Calculated properties

Crystal  Symmetry  System  Theory  Remark  ΔE$_{sub}$ [eV]
platinum palladium silicide (PtPdSi$_2$)  #11  Fe substituting for Pd, under -3% of biaxial strain in the (010) plane (on the ordered crystal's own axes), 1 in 8  r²SCAN  doubtful: it includes the strain energy of another functional's geometry  0.41